According to DFT (PBE), scandium niobate (ScNbO4) (P-4m2) (under an applied pressure of 4 GPa) (remark: without LO-TO splitting) has a top optical phonon of 653 cm-1.